DFT results

m-hafnium oxide, H–W complex (H_i–W_Hf), total spin moment of 2 μB in the +1 charge state and 1 μB in the 0 charge state, with a metastable structure in the +1 charge state; DD-r²SCAN (remark: the host also self-traps holes; such values missed their lab check); vertical emission energy for radiative hole capture at charge state 0: 0.85 eV; vertical absorption energy for exciting a valence band electron to the defect at charge +1: 6.39 eV